orthorhombic MgP$_2$ (space group Cmce, no. 64), substitutional Sb impurity at the P site (SbP) (3-fold site), sublattice concentration 1/48 by HSE06 => substitution energy 0.96 eV
hexagonal Ir$_3$Mo (space group P6$_3$/mmc, no. 194), substitutional Y impurity at the Mo site (YMo), sublattice concentration 1/6 by r2SCAN => substitution energy -0.51 eV
orthorhombic SnGeO$_4$ (space group Cmmm, no. 65), substitutional S impurity at the O site (SO) (next to 2 Ge and 1 Sn), sublattice concentration 1/16 by MACE-MPA-0+D3(BJ) (machine-learned potential) => substitution energy 3.62 eV
cubic RhIrHfSc (space group F-43m, no. 216), substitutional Ni impurity at the Rh site (NiRh), sublattice concentration 1/8 by SOGGA (remark: doubtful: it includes the strain energy of another functional's geometry) => substitution energy 0.81 eV
tetragonal GaRh$_2$CaSi (space group I4mm, no. 107), substitutional Al impurity at the Ga site (AlGa), sublattice concentration 1/5 by SevenNet-0 (machine-learned potential) => substitution energy -0.32 eV
TaTi2O6 (space group P42/mnm), Cl substituting for O (site 1 of 2), 1 in 24 by SevenNet-0 (machine-learned potential) => substitution energy 3.45 eV
hexagonal Mo$_2$WZrS$_8$ (space group P-6m2, no. 187), substitutional Cr impurity at the Mo site (CrMo), sublattice concentration 1/6 by OFR2 (remark: doubtful: it includes the strain energy of another functional's geometry) => substitution energy 1.12 eV
Ir3Si (space group I4/mcm), Pb substituting for Si, 1 in 8 by r2SCAN+rVV10 => substitution energy 4.17 eV
Ta3Pd (space group Pm-3n), Zn substituting for Pd, 1 in 8 by PET-OMat-S (machine-learned potential) => substitution energy 0.66 eV
tetragonal Cu$_2$HfSi$_2$ (space group I4/mmm, no. 139), substitutional Pb impurity at the Si site (PbSi), sublattice concentration 1/10 by r2SCAN => substitution energy 2.75 eV
hexagonal GaMg$_2$ (space group P6$_3$/mmc, no. 194), substitutional Li impurity at the Mg site (LiMg), sublattice concentration 1/36 by HSE06 (remark: doubtful: it includes the strain energy of another functional's geometry) => substitution energy -0.20 eV
triclinic ZnHgCdS$_3$ (space group P1, no. 1), substitutional Ga impurity at the Zn site (GaZn), sublattice concentration 1/4 by LDA (remark: doubtful: it includes the strain energy of another functional's geometry) => substitution energy 0.74 eV